| compound | case | method | remark | result |
|---|---|---|---|---|
| c-silicon | pair made of the C interstitial and substitutional Sb (Cᵢ–Sb_{Si}), charge -1 | r2SCAN | such values missed their lab check; one k-point can split like atoms by about 0.3 eV; the frozen core may make Si's shifts 10 to 20% too large | initial-state Si 2p binding-energy shift from the perfect crystal (mean over 2 atoms 3.6 Å from the defect's centre, the higher in value of 2 sorts there) 0.04 eV; initial-state Si 2p binding-energy shift from the perfect crystal (one atom 4.2 Å from the defect's centre) -0.38 eV; initial-state Si 2p binding-energy shift from the perfect crystal (mean over 2 atoms 4.5 Å from the defect's centre) -0.29 eV; initial-state Si 2p binding-energy shift from the perfect crystal (mean over 2 atoms 4.7 Å from the defect's centre) -0.45 eV |
| low quartz (silicon dioxide) | pair made of a vacant Si site and a P substitutional on Si (Va_{Si}–P_{Si}), charge -3 | r2SCAN | such values missed their lab check; an unsure alignment; the frozen core may make Si's shifts 10 to 20% too large | initial-state Si 2p binding-energy shift from the perfect crystal (one atom 1.8 Å from the defect's centre, the lower in value of 2 sorts there) -2.70 eV; initial-state Si 2p binding-energy shift from the perfect crystal (one atom 1.8 Å from the defect's centre, the higher in value of 2 sorts there) -2.19 eV; initial-state Si 2p binding-energy shift from the perfect crystal (one atom 3.5 Å from the defect's centre) -3.85 eV; initial-state Si 2p binding-energy shift from the perfect crystal (one atom 4.2 Å from the defect's centre) -1.97 eV; initial-state Si 2p binding-energy shift from the perfect crystal (one atom 5.9 Å from the defect's centre) -3.35 eV |
| 4H-silicon carbide | pair made of the F interstitial and a Cl substitutional on C (Fᵢ–Cl_{C}), 4H polytype, charge 0, on the C site with 4 Si at 1.88 to 1.90 Å | r2SCAN | such values missed their lab check; the frozen core may make Si's shifts 10 to 20% too large | initial-state Si 2p binding-energy shift from the perfect crystal (one atom 3.1 Å from the defect's centre, the higher in value of 2 sorts there) 0.77 eV |